With rev-vdW-DF2 on r2SCAN+rVV10 geometries, we obtain for one He atom in glassy MgAl2O4 (at one cell's bottleneck, in a ring of 2 Al, 2 Mg and 4 O atoms, centred 1.87 Å from the nearest atom of the undisturbed glass, closest contact He to Al 2.05 Å) (remark: not checked against measurements; a learned potential made the glass) a gas permeation barrier, taken as the maximum insertion energy along the easiest path through the glass with respect to the free gas of 1.26 eV and a migration barrier from the lowest-energy site to the highest saddle point on the most favorable path through the glass of 1.17 eV.

Calculations on an ordered monolayer of the carboxylic acid C12H22O2 (R-COOH → RCOO* + ½ H2, R = undec-10-enyl) on bare Au(111) (5.49 molecules per nm², 2 per cell) with r2SCAN+rVV10 on rev-vdW-DF2 geometries (remark: this kind of calculation missed its lab check; such changes were mostly too negative; without the herringbone reconstruction) yield a ΔΦ of -0.49 eV.

With PBE0-D3(BJ)/SMD//B3LYP-D4, we obtain for the aqueous cleavage of the Hf-N bond of HfF3-NHHf(OH)3 (a cluster model of the oxidised surface of a nitride of Hf) by H2O2 (keeping its O-O bond) (3 further explicit waters, etchant at 1 mol/L, a path on which the metal first binds the new group) (remark: this method missed its lab check; the change with temperature is unreliable; the metal has fewer neighbors than in many solids, so may react far more easily than its film; the metal may hold too few waters; ωB97M-V's barriers on metals are below measured ones; forms with a further bridge, which can be much lower, were left out) a log10 of the pseudo-first-order Eyring rate constant per bond in s⁻¹ at 80 °C and 1 mol/L etchant of 3.5.

Calculations on the Na interstitial adjacent to substitutional Au in diamond cubic Si [#227] (in its lowest form at each charge) with DFT-HSE06 (remark: the spin is unsure) yield a Fermi level above EV at which the stable charge state changes between 0 and -1, for a hydrostatic volume change of -1.5% of 0.806 eV, a Fermi level above EV at which the stable charge state changes between 0 and -1, for a hydrostatic volume change of +1.5% of 0.782 eV, an Ev-referenced 0/-1 charge-state transition energy at -2% biaxial strain in the (001) plane, most favourable orientation of 0.835 eV, a (0/-1) charge transition level above the VBM at -1% strain under uniaxial stress along [110], most favorable defect orientation of 0.719 eV and a (0/-1) charge transition level above the VBM at +1% strain under uniaxial stress along [110], most favorable defect orientation of 0.797 eV.